DFT results

## reaction Cu(dmap)2* → Cu(dmap)* + dmap* on Al-terminated θ-CuAl2(001), dmap: 1-dimethylamino-2-propoxide
harmonic transition-state theory on optB88-vdW//rev-vdW-DF2 results
remark: the same calculation in rev-vdW-DF2 missed its lab check on barriers
lg(k_rev/s⁻¹) at 300 °C, site-normalised, unit coverages: 3.0
common logarithm of the reaction probability per molecule striking the surface from the gas at 300 °C: 0.0

## Hf0.5Zr0.5O2:Li (Pca2₁, 6.25% cation-site substitution, 4.69% of O sites vacant for charge balance), stress-free, one quasi-random Hf15Zr15Li2O61 cell, single domain, axis 1 the long one and 3 along the polarization as counted from fluorite
GGA-PBEsol results
remark: not checked against measurements; the polar phase is strongly distorted
stiffness matrix element C11: 279 GPa
stiffness matrix element C22: 361 GPa
stiffness matrix element C33: 371 GPa
stiffness matrix element C23: 125 GPa
stiffness matrix element C13: 93 GPa
stiffness matrix element C12: 123 GPa

## non-crystalline In-Zn oxide of metal composition In:Zn = 1:5, Zn atom (bonded to 4 O; to 5 O without the defect; 3.23 Å from the defect) at interstitial H (charge -1; as H on metal; nearest metals Zn at 1.6 Å, Zn at 1.7 Å, Zn at 2.9 Å, Zn at 3.2 Å and Zn at 3.2 Å)
r²SCAN results
remark: not checked against measurements; a learned potential made the glass; usually not the lowest form at this charge; includes a lasting rearrangement of the glass; without the cell's charged background, about 0.2 eV higher per unit of positive charge; with the core hole its sign may differ
Zn 1s binding energy shift without final-state effects, relative to the Zn average in the defect-free film: -0.23 eV
Zn 1s binding energy shift in the initial-state approximation, relative to the same atom without the defect: 0.10 eV

## monoclinic HfO2 in P2_1/c, substitutional C on the O site paired with substitutional Ta on the Hf site (C_O–Ta_Hf), charge 0, spin 1/2, on the O site with 4 Hf at a mean 2.20 Å, about C1 symmetry, nucleus: O with 4 Hf at 2.14 to 2.23 Å, 2.75 Å from the atom with the most spin
HSE06 results
remark: this charge is never the stable one
atomic p spin population ρp (PAW sphere): 0.013 electrons